First-principles data

Formula & Space group & System & Functional & Result \\
\hline
BiRhTe & P2$_1$3, No. 198 & - & HSE06 & lattice thermal conductivity in its best direction at 300 K by the Boltzmann equation in HSE06 11.78 W/(m K) \\
ordered Cd$_{0.2}$Zn$_{0.8}$Te & I-4, No. 82 & temperature: 300 & HSE06 & lattice thermal conductivity in its best direction at 300 K by the Boltzmann equation in HSE06 8.68 W/(m K); mean lattice thermal conductivity with one isotope of each element at 300 K by the Boltzmann equation in HSE06 8.78 W/(m K); share of the heat-carrying phonons' scattering that is by four-phonon collisions at 300 K by the Boltzmann equation in HSE06 15.4 %; free path beyond which half of the heat is carried at 300 K by the Boltzmann equation in HSE06 198.5 nm; lattice thermal conductivity along a at 300 K by the Boltzmann equation in HSE06 8.68 W/(m K); lattice thermal conductivity along b at 300 K by the Boltzmann equation in HSE06 8.68 W/(m K) \\